Within r2SCAN, S at a substitutional site adjacent to interstitial N in elemental silicon-I (charge +1, Cs symmetry, local vibrational mode: the 3rd highest of 3, mostly of atoms other than the defect's N and S) is found to have a harmonic wavenumber shift Δν for ¹⁵N-for-¹⁴N substitution at the defect's nitrogen atom of -1.9 cm⁻¹ and an isotopic shift Δν in the harmonic approximation (³⁰Si relative to ²⁸Si at a site 1.76 Å from the N of the defect) of -10.3 cm⁻¹. A Si-for-Hf substitution adjacent to interstitial Cu in monoclinic hafnium dioxide in P2_1/c (charge +1, C1 symmetry, local vibrational mode: the only one, mainly a stretch of O-Si) was studied in r2SCAN (remark: its lab check passed, but had no case like this; the structure may be metastable in r2SCAN; may lie within the host's longitudinal optical band), where its ²⁸Si→³⁰Si isotope shift of the harmonic frequency for the defect's Si atom equals -7.3 cm⁻¹. A C antisite on the Si site adjacent to a Ti-for-Si substitution in 4H-carborundum (4H polytype, charge 0, C1 symmetry, local vibrational mode: the 4th highest of 5 found about its light atoms, mostly of atoms other than the defect's C, in a phonon gap) was studied in r2SCAN (remark: its lab check passed, but had no case like this; the defect has a further local mode, which wasn't calculated), where its Δω_harm (¹²C→¹³C at defect C) equals -1.0 cm⁻¹ and its harmonic isotope shift ν(¹³C) − ν(¹²C) for one C neighbor 1.63 Å from the defect's C equals -10.6 cm⁻¹. Within r2SCAN, a N-for-O substitution adjacent to interstitial H in alpha-aluminium oxide in R-3c (charge 0, C1 symmetry, local vibrational mode: the highest of 3, mainly a stretch of N-H) is found to have a H→D isotope shift of the defect's harmonic vibrational frequency of -917.6 cm⁻¹, a harmonic H/D frequency ratio with the defect's H replaced by D of 1.372 and a harmonic wavenumber shift Δν for ¹⁵N-for-¹⁴N substitution at the defect's nitrogen atom of -6.8 cm⁻¹.